Calculated properties

half-Heusler NiMgSb, (111) face
functional: learned potential, on a structure that it relaxed and DFT didn't
C adsorption energy from a machine-learned potential (structure relaxed with the same potential): 3.60 eV
E_ads(CH3) from MLIP relaxation: 0.42 eV
carbon adsorption energy minus CH3 adsorption energy, relaxed and evaluated with a machine-learning interatomic potential: 3.18 eV

rhombohedral Er8Li2H8S9 (R-3m), (0001) face
functional: DFT-r2SCAN
remark: 4f levels left out
semilocal ionization energy: 3.08 eV
electron affinity E_ea calculated with a semilocal XC functional: 0.89 eV